DFT results

compound & symmetry & functional & shear elastic modulus [GPa] & elastic modulus (E) [GPa] \\
\hline
trigonal Pd$_7$Sn$_4$ & P3$_1$21, #152 & r2SCAN & 42 & 113 \\
cubic Nb$_3$Cr$_3$N & Fd$\bar{3}$m, #227 & r2SCAN+rVV10 & 121 & 309 \\
orthorhombic CuIn$_{12}$V$_3$O$_{28}$ & Imm2, #44 & r2SCAN & 75 & 195 \\
cubic MgCr$_2$S$_4$ & Fd$\bar{3}$m, #227 & r2SCAN+rVV10 & 35 & 93 \\
Ti2ZnGa3 & Cmmm & r2SCAN & 79 & 195 \\
orthorhombic K$_2$ZnTe$_2$ & Ibam, #72 & r2SCAN+rVV10 & 9 & 24 \\
tetragonal SrAuSi$_3$ & I4mm, #107 & r2SCAN & 47 & 119 \\
pyrochlore Sc$_2$Ge$_2$O$_7$ & - & r2SCAN & 137 & 344 \\
orthorhombic Zn$_5$Te$_4$S & Imm2, #44 & r2SCAN+rVV10 & 27 & 69 \\
monoclinic Sr$_3$La(CN$_2$)$_2$F$_5$ & Cm, #8 & r2SCAN & 31 & 83 \\
orthorhombic Sc$_3$Co$_2$Ga$_9$ & Immm, #71 & r2SCAN & 70 & 172 \\
ErAgPb & P-62m & r2SCAN & 36 & 92 \\